Simulation summary

With GGA-PBE, we obtain for a (0001)-oriented surface of hexagonal lanthanum(III) chloride (8.7 Å thick) an ionization potential of 7.22 eV.